Simulation summary

Formula; Space group; Case; Theory; Result
Hf2ZnC; P63/mmc, no. 194; (10-10) surface plane, film 14.0 angstroms in thickness; r²SCAN; "mean nearest-neighbor separation 2.347 Å; vertical distance between the film's topmost and bottommost nuclei 12.34 Å; shortest interatomic distance 2.197 Å"
BaCu2Si; Pmmn, no. 59; (1 0 0) surface plane, film 12.5 angstroms in thickness; r²SCAN; "mean nearest-neighbor separation 2.582 Å; vertical distance between the film's topmost and bottommost nuclei 11.58 Å; shortest interatomic distance 2.349 Å"
InGaB2As4; P1, no. 1; (0 1 0) surface plane, film 5.5 angstroms in thickness; HSE; "mean nearest-neighbor separation 2.184 Å; vertical distance between the film's topmost and bottommost nuclei 4.372 Å; shortest interatomic distance 2.029 Å"
ZrHgS2; C2/c, no. 15; (1 0 0) surface plane, film 15.5 angstroms in thickness; GGA-PBEsol; "mean nearest-neighbor separation 2.608 Å; vertical distance between the film's topmost and bottommost nuclei 14.64 Å; shortest interatomic distance 2.429 Å"
MgSnFeF6; C2; (100) surface, 10.5 Å film; HSE; "mean nearest-neighbor separation 2.005 Å; vertical distance between the film's topmost and bottommost nuclei 9.755 Å; shortest interatomic distance 1.936 Å"
Cs2BaSn2S4; C2/m, no. 12; (0 1 0) surface plane, film 8.3 angstroms in thickness; HSE; "mean nearest-neighbor separation 2.712 Å; vertical distance between the film's topmost and bottommost nuclei 7.704 Å; shortest interatomic distance 2.418 Å"
CaRuGa2; Pnma, no. 62; (0 1 0) surface plane, film 10.2 angstroms in thickness; r²SCAN; "mean nearest-neighbor separation 2.586 Å; vertical distance between the film's topmost and bottommost nuclei 9.318 Å; shortest interatomic distance 2.411 Å"
BaSrBiF2; I4mm; (100) surface, 8.2 Å film; GGA-PBEsol; "mean nearest-neighbor separation 2.580 Å; vertical distance between the film's topmost and bottommost nuclei 6.410 Å; shortest interatomic distance 2.325 Å"
PbGeI4; C2/m, no. 12; two-dimensional crystal, layer count 1; r²SCAN+rVV10; "mean nearest-neighbor separation 3.061 Å; thickness between the outermost atoms 3.719 Å; lattice parameter a 4.365 Å; unit-cell parameter b 7.687 Å"
CuInTe2; Pmn21; (100) surface, 6.6 Å film; r²SCAN; "mean nearest-neighbor separation 2.607 Å; vertical distance between the film's topmost and bottommost nuclei 4.806 Å; shortest interatomic distance 2.514 Å"
TaMoO4; Cmmm, no. 65; (1 0 0) surface plane, film 6.9 angstroms in thickness; r²SCAN; "mean nearest-neighbor separation 1.953 Å; vertical distance between the film's topmost and bottommost nuclei 6.533 Å; shortest interatomic distance 1.883 Å"
In3Ga2As2Sb3; I-4m2, no. 119; (1 0 0) surface plane, film 4.4 angstroms in thickness; r²SCAN; "mean nearest-neighbor separation 2.605 Å; vertical distance between the film's topmost and bottommost nuclei 3.496 Å; shortest interatomic distance 2.390 Å"
Zn3Al; R-3m, no. 166; (11-20) surface plane, film 8.4 angstroms in thickness; r²SCAN; "mean nearest-neighbor separation 2.617 Å; vertical distance between the film's topmost and bottommost nuclei 6.967 Å; shortest interatomic distance 2.585 Å"
SrZnBiSb; I4/mmm, no. 139; (1 0 0) surface plane, film 4.5 angstroms in thickness; r²SCAN; "mean nearest-neighbor separation 2.947 Å; vertical distance between the film's topmost and bottommost nuclei 7.725 Å; shortest interatomic distance 2.677 Å"
FePd4; I4/m; (110) surface, 12.9 Å film; GGA-PBEsol; "mean nearest-neighbor separation 2.646 Å; vertical distance between the film's topmost and bottommost nuclei 11.72 Å; shortest interatomic distance 2.599 Å"
SrMoO4; P21/c; (001) surface, 7.0 Å film; HSE; "mean nearest-neighbor separation 1.878 Å; vertical distance between the film's topmost and bottommost nuclei 6.458 Å; shortest interatomic distance 1.728 Å"